Calculated properties

With MS-B86bl, we obtain for a neutral copper monovacancy (site 1 of 2) in Cu₃Ti₅ (P4/mmm) (copper-rich, 32 atoms/cell) (remark: doubtful: it includes the strain energy of another functional's geometry) a formation energy of 1.52 eV.

With GGA-PBEsol, we obtain for a neutral ytterbium antisite on the zinc site (site 2 of 3) in Zn₁₁Yb (I4₁/amd) (ytterbium-rich, 24 atoms/cell) a formation energy of 1.65 eV.